Simulation summary

When CaNb3O6 (Immm) is calculated with v2-sregTM, the density of states N(E) averaged over approximately EF ± 0.4 eV is 0.371 states/eV per atom.

We ran r²SCAN on a neutral vacant antimony site in monoclinic La4SnSbSe2 (P2/m) (32 atoms/cell) and found that its density of states N(E) averaged over approximately EF ± 0.4 eV is 0.437 states/eV per atom.